Calculated properties

r2SCAN with spin-orbit coupling, by independent particles and with the shift to HSE06's gap run on InAlS2 (P3m1), gap: HSE06, wavelength: 589, thickness: 500 (remark: rough) finished: α at 589 nm with spin–orbit interaction = 7.07 per μm
r2SCAN with spin-orbit coupling, by independent particles and with the shift to HSE06's gap run on lanthanum copper oxytelluride (P4/nmm), gap: HSE06, wavelength: 589, thickness: 500 (remark: rough) finished: α at 589 nm with spin–orbit interaction = 0.2 per μm